Computed values

- Al2Cu4HfSr (P-6m2), neutral vacancy on the Sr sublattice (V_Sr), 32-atom cell, from the pure elements: SevenNet-l3i5 (machine-learned potential) defect formation energy 2.69 eV
- SrMg2Zn2 (I4/mmm), neutral N interstitial, 25-atom cell, from the pure elements: r²SCAN+SOC (remark: doubtful: it includes the strain energy of another functional's geometry) defect formation energy -0.86 eV
- ZrS2I2 (C2/m), neutral Zr-on-S antisite defect (Zr_S) (site 1 of 2), 30-atom cell, from the pure elements: r²SCAN+D3(BJ) defect formation energy 1.05 eV
- Sn5Ge2Si3 (Imm2), neutral Ge vacancy (site 1 of 2), 30-atom cell, from the pure elements: r²SCAN+D3(BJ)-ATM (remark: doubtful: it includes the strain energy of another functional's geometry) defect formation energy 0.73 eV
- In2PSb (P1), neutral vacancy on the In sublattice (V_In) (site 2 of 4), 32-atom cell, from the pure elements: r²SCAN+D3(BJ)-ATM defect formation energy 2.85 eV
- AlGaBeSe4 (I-4), neutral vacancy on the Al sublattice (V_Al), 56-atom cell, from the pure elements: WC (remark: doubtful: it includes the strain energy of another functional's geometry) defect formation energy 4.99 eV
- Y3Pd2Si3 (P21/m), neutral Pd vacancy, 32-atom cell, from the pure elements: DFT-r2SCAN defect formation energy 2.55 eV
- BSF (Amm2), neutral vacancy on the S sublattice (V_S), 24-atom cell, from the pure elements: DFT-PBEsol (remark: doubtful: it includes the strain energy of another functional's geometry) defect formation energy 3.84 eV
- Cu2Zr2GeSiSb2 (P-4m2), neutral Cu-on-Zr antisite defect (Cu_Zr), 32-atom cell, from the pure elements: DFT-HSE06 (remark: doubtful: it includes the strain energy of another functional's geometry) defect formation energy 3.63 eV
- ZnPdCoSc (F-43m), neutral Sc-on-Zn antisite defect (Sc_Zn), 32-atom cell, from the pure elements: DFT-r2SCAN defect formation energy 0.01 eV
- LaBa5O6 (C2/m), neutral vacancy on the O sublattice (V_O) (site 2 of 2), 36-atom cell, from the pure elements: SevenNet-l3i5 (machine-learned potential) defect formation energy 6.76 eV
- Al2CuPt2Ru (P-4m2), neutral vacancy on the Al sublattice (V_Al) (site 2 of 2), 24-atom cell, from the pure elements: DFT-HSE06 (remark: doubtful: it includes the strain energy of another functional's geometry) defect formation energy 3.71 eV
- B4P3Sb (Amm2), neutral P vacancy (site 1 of 2), 64-atom cell, from the pure elements: r²SCAN+rVV10 defect formation energy 2.24 eV
- Zn3Cu2 (Fdd2), neutral C in an interstitial position (C_i), 30-atom cell, Zn-rich: DFT-r2SCAN defect formation energy 3.35 eV
- Mo3Zr2Si4 (P2_1/c), neutral Ar in an interstitial position (Ar_i), 36-atom cell, from the pure elements: DFT-HSE06 (remark: doubtful: it includes the strain energy of another functional's geometry) defect formation energy 10.25 eV
- InAlS2 (I4/mcm), neutral Al interstitial, 32-atom cell, from the pure elements: r²SCAN+SOC (remark: doubtful: it includes the strain energy of another functional's geometry) defect formation energy 2.64 eV